With HSEsol, we obtain for rubidium azide (RbN₃) [R-3m] a mean electron mass of 0.92 m_e.